First-principles data

Q: What does r2SCAN give for a neutral Zr interstitial in Zr4AlC3 in P63/mmc (48-atom cell)?
A: The largest shift of a host atom is 1.828 Å.